| formula | system | functional | remark | net Ru growth per cycle (200 °C) [atoms/nm²] |
|---|---|---|---|---|
| thermal Ru ALD (precursor: Ru(acac)2(CO)2, reactant: N2O, substrate: Ru(0001)) | doses: 10 Pa for 2 s then 100 Pa for 10 s, with 5 s purges, acac: acetylacetonate | a mean-field microkinetic model on r²SCAN+rVV10//rev-vdW-DF2 (worse than guessing on published processes) | this model missed its lab check; the model has no sink for the precursor's carbon, so any that stays limits growth; no growth of Ru, with solid C favoured; that may be false, as this functional puts deposition too far uphill | 0.060 |